First-principles data

| Compound | Symmetry | Case | Functional | Remark | Result |
|---|---|---|---|---|---|
| Ca2H2S3 | P-3m1 | - | r2SCAN | - | density 2.04 g/cm³ |
| 4H-SiC, doped with 10^18 cm⁻³ Al, grown at 2025 °C with anion share 1 and 10^−0.5 bar of hydrogen | - | - | r2SCAN | hydrogen from H2 or its compound with the anion, whichever gives it the lower chemical potential | log10 of the holes per cm³ 17.45; acceptor level 0.160 eV; supersaturation -1.82 eV |
| WIr2 | Cmcm | - | r2SCAN | - | density 21.50 g/cm³; energy above competing phases 60 meV/atom; cohesive energy 7.71 eV/atom; states at Fermi level 0.54 per eV per atom |
| RhCaF<sub>5</sub> | No. 15 | - | r2SCAN | - | mean surface energy of the equilibrium shape 0.65 J/m²; flatness of the equilibrium shape 1.29; elongation of the equilibrium shape 1.26; formation energy of a 5 nm particle -2.732 eV per atom |
| RhHf | No. 221 | - | r2SCAN+rVV10 | - | density 13.71 g/cm³; energy above competing phases 66 meV/atom; cohesive energy 7.13 eV/atom; states at Fermi level 0.86 per eV per atom |
| ZrAg<sub>2</sub>Cl<sub>6</sub> | No. 148 | - | r2SCAN+rVV10 | - | net magnetic moment 0.00 μB per atom |
| AlNaK<sub>4</sub>O<sub>4</sub> | No. 23 | - | r2SCAN | - | formation energy -1.90 eV per atom |
| TlBO<sub>2</sub> (thallium(I) metaborate) | No. 36 | (010) surface | band alignment in G0W0 (on r2SCAN's bands) | - | ionisation energy by G0W0 at the most stable face 6.42 eV; electron affinity by G0W0 1.77 eV |
| InAl3N4 | Pmn21 | - | r2SCAN | - | density 4.54 g/cm³; energy above competing phases 22 meV/atom; cohesive energy 5.27 eV/atom |
| CaBaSiSeS<sub>3</sub> | No. 62 | - | r2SCAN+U, at the ground state's structure | - | estimated depth of Eu²⁺'s 5d level below the conduction band 0.66 eV |
| KLuSnO4 | Pmc21 | - | HSE06 | - | calculated least direct gap 4.17 eV |
| HfO2: polar orthorhombic HfO2 with 1 O, 1 Y and 2 H added, and 1 Hf removed, in charge state +1, structure c98054 | - | - | PBEsol | - | energy from the start 0.14 eV |
| α-CdSO4 | Pmn21 | - | r2SCAN+rVV10 | - | net magnetic moment 0.00 μB per atom |
| Zn<sub>2</sub>As<sub>2</sub>S | No. 17 | - | r2SCAN+rVV10 | - | formation energy -0.41 eV per atom |
| FeOF (iron(III) oxyfluoride) | No. 59 | - | r2SCAN+rVV10 | - | formation energy -2.06 eV per atom |
| PtY<sub>3</sub>TeI<sub>2</sub> | No. 160 | wavelength: 633, thickness: 10 | r2SCAN, from the optical spectrum | - | plasma energy of the free electrons 1.87 eV |
| rhombohedral copper scandium oxide | - | - | r2SCAN | - | net magnetic moment 0.00 μB per atom |
| Rb<sub>2</sub>HfF<sub>6</sub> (rubidium hexafluorohafnate(IV)) | No. 164 | - | HSE06 | - | calculated band gap 9.54 eV |
| 400 nm thick Ga<sub>18</sub>In<sub>18</sub>N<sub>36</sub> with a doping level of 1E17/cm³ and containing Li-O centers | - | - | HSE06 multiphonon and radiative capture in SRH statistics | - | log10 of the SRH lifetime -9.39 s |
| Nd<sub>3</sub>N<sub>2</sub>SeBr | No. 62 | - | r2SCAN+rVV10 | - | density 6.04 g/cm³; energy above competing phases 97 meV/atom |
| Sn<sub>2</sub>SrS<sub>3</sub> | No. 139 | - | r2SCAN | - | volume 25.7 Å³ per atom |
| BiSnNi<sub>4</sub> | No. 139 | - | r2SCAN | - | formation energy -0.06 eV per atom |
| VRh<sub>5</sub>Te<sub>2</sub>S<sub>2</sub> | No. 99 | - | r2SCAN+rVV10 | - | calculated band gap 0.00 eV |
| CoUSb<sub>2</sub> | No. 139 | - | r2SCAN | - | net magnetic moment 0.00 μB per atom |